DFT results

compound  space group  case  method  remark  result
CaGa2As2O7  R32  neutral O vacancy (2-fold site), 36-atom cell  DFT-HSE06  -  calculated width of the largest electronic gap close to E_F 5.092 eV; calculated ε(lowest unoccupied) − ε(highest occupied) 5.092 eV
monoclinic GaIn₄PAs₄  Cm, No. 8  neutral vacant As site (site 3 of 4), 30-atom supercell  DFT-r2SCAN  -  calculated width of the largest electronic gap close to E_F 0.836 eV; calculated ε(lowest unoccupied) − ε(highest occupied) 0.000 eV
eta-Fe₅Si₃  -  Pd substitutional on Fe (15-fold site), sublattice concentration 1/20  DFT-r2SCAN  -  density of states N(E) averaged over approximately E_F ± 0.4 eV 0.617 states/eV per atom; spin polarization ratio near the Fermi energy -56.08 %; net μ_spin per cell 35.34 μ_B; largest local magnetic moment (spin contribution) 2.359 μ_B
orthorhombic MoTa₂ZrS₈  Pmm2, No. 25  neutral Mo antisite on the Ta site (site 2 of 2), 24-atom supercell, referenced to the pure elements  r2SCAN-L  doubtful: it includes the strain energy of another functional's geometry  E_f 0.76 eV